According to r²SCAN, a (10-10) slab of hexagonal Hf₂Si (dihafnium silicide) (P-62m, hexagonal) (12.5 Å thick film) has a surface energy of 2.3 J/m2.